Computed values

- SiO2 (amorphous, 4.1 surface OH per nm²), surface O atom (bonded to Si, and to Nb of the adsorbate; 0.2 Å below the adsorbate-free surface's top heavy atom) beside the adsorbed product of the step O-H* + O-NbF4* → (O)2NbF3* + HF (earlier: NbF5 monomer binds at O-H and loses F as HF), surface coverage 0.69 nm⁻²: r2SCAN+rVV10 (remark: one small patch, and a learned potential made the glass; the surface is metastable, as it has a lower form; the product may have lower forms) r(O-Si) 1.65 Å, O–Nb(ads) bond length 1.88 Å